When TiIn₃C₃ in P6₃/mmc, no. 194 is calculated with GGA-PBEsol, the bulk modulus is 109 GPa.
When SnGeO₃ in P2₁/c, no. 14 is calculated with rev-vdW-DF2, the mean atomic volume is 17.5 Å3/atom.
We ran PET-MAD-S 1.6 (machine-learned potential) on Ti3NbCu2 in P4/mmm and found that its elastic stiffness c44 is 68.22 GPa and its Hill-averaged Poisson ratio is 0.373.
When Ti4W5 in I4/mmm (+3.6% uniaxial strain along [100], other dimensions held) is calculated with PET-MAD-S 1.6 (machine-learned potential), the elastic strain energy is 13.32 meV atom⁻¹ and the uniaxial stress (tension positive) is 7.380 GPa.
We ran HSE on In in Fm3̄m, no. 225 and found that its electronic DOS in a window of about ±0.2 eV centered on the Fermi energy is 0.344 states/eV per atom and its avg. Fermi velocity vF is 18.68 10⁵ m/s.
When Ba₃Fe₃Si₂TaO₁₄ in P321, no. 150 (120° spin configuration) is calculated with GGA-PBEsol, the largest local magnetic moment (spin contribution) is 3.859 μB and the energy relative to the FM-initialized state is -63.96 meV per Fe atom.
We ran r²SCAN on GdHgAsO in P4/nmm, no. 129 and found that its net magnetization is 1.75 Bohr magnetons per atom.
When Fe₅CoAl₂ in Pbam, no. 55 (at the lattice parameters of Fe₅CoGa₂) is calculated with r²SCAN, the net magnetization is 1.75 Bohr magnetons per atom.